{"compound": "Sr2Ag2ZrSe5", "space_group": "No. 12", "method": "BLYP", "computed bandgap energy [eV]": 0.25}
{"compound": "In3GaP3Sb(010) slab", "space_group": "No. 38", "system": "12.5 Å thick film", "method": "PBEsol", "computed bandgap energy [eV]": 0.20}
{"compound": "NbW2Mo", "system": "(010) thin film, film thickness ~9 Å, plane indexed on the ordered lattice, Ta replacing the outermost Mo atoms", "method": "HSE06", "computed bandgap energy [eV]": 0.00}
{"compound": "Ruddlesden-Popper Sr3Fe2O6", "space_group": "I4/mmm", "system": "(101) surface, 3.7 Å film", "method": "r²SCAN", "remark": "not the ground state", "computed bandgap energy [eV]": 1.67}
{"compound": "Ta2Te3", "space_group": "No. 12", "method": "rVV10", "computed bandgap energy [eV]": 0.00}
{"compound": "V3Mn2Al2", "space_group": "No. 166", "method": "PBEsol", "computed bandgap energy [eV]": 0.00}
{"compound": "CoPd4Ni3(11-20) slab", "space_group": "No. 156", "system": "5.3 Å thick film", "method": "r²SCAN", "computed bandgap energy [eV]": 0.00}
{"compound": "HfB12(001) slab", "space_group": "No. 225", "system": "3.7 Å thick film", "method": "HSE06", "computed bandgap energy [eV]": 0.00}
{"compound": "WO2", "space_group": "Fm-3m", "system": "(110) surface, 3.5 Å film", "method": "r²SCAN", "computed bandgap energy [eV]": 0.00}
{"compound": "Nb2MoWO10", "space_group": "No. 115", "method": "HSE06", "computed bandgap energy [eV]": 0.00}
{"compound": "Sr2Pd2Ga", "space_group": "No. 15", "method": "r2SCAN+SOC", "computed bandgap energy [eV]": 0.00}
{"compound": "ScAl2N3", "space_group": "No. 8", "method": "HSE06", "computed bandgap energy [eV]": 4.86}
{"compound": "Sc2Ir6B", "space_group": "No. 225", "method": "HSE12s", "computed bandgap energy [eV]": 0.00}
{"compound": "LaYGa2(110) slab", "space_group": "No. 123", "system": "20.5 Å thick film", "method": "PBEsol", "computed bandgap energy [eV]": 0.00}
{"compound": "Ga3Al2P4Sb(11-20) slab", "space_group": "No. 160", "system": "3.9 Å thick film", "method": "PBEsol", "computed bandgap energy [eV]": 1.75}
{"compound": "InGa3AsBi3", "space_group": "No. 38", "method": "HSE12s", "computed bandgap energy [eV]": 0.00}
{"compound": "TaVB4(11-20) slab", "space_group": "No. 191", "system": "4.6 Å thick film", "method": "PBEsol+DMFT", "computed bandgap energy [eV]": 0.00}
{"compound": "YRh3P(100) slab", "space_group": "No. 107", "system": "7.9 Å thick film", "method": "r²SCAN", "computed bandgap energy [eV]": 0.00}
{"compound": "HfZrTiPtS8", "space_group": "P2/m", "method": "MS-PBEl", "computed bandgap energy [eV]": 0.81}
{"compound": "HoAu2(100) slab", "space_group": "No. 139", "system": "3.7 Å thick film", "method": "PBEsol+SOC", "computed bandgap energy [eV]": 0.00}
{"compound": "SrMg2Pt(001) slab", "space_group": "No. 63", "system": "16.2 Å thick film", "method": "LDA", "computed bandgap energy [eV]": 0.00}
{"compound": "MgZr6Sn", "space_group": "No. 187", "method": "r²SCAN", "computed bandgap energy [eV]": 0.00}
{"compound": "La2AlSi(010) slab", "space_group": "No. 38", "system": "9.0 Å thick film", "method": "HSE06", "computed bandgap energy [eV]": 0.00}
{"compound": "La2Sc2Bi2P(100) slab", "space_group": "No. 139", "system": "12.1 Å thick film", "method": "HSE06", "computed bandgap energy [eV]": 0.00}